- AlB2PAs2 (space group Imm2, no. 44), under 5 GPa: r²SCAN computed smallest valence-to-conduction band gap at the same k-point 1.535 eV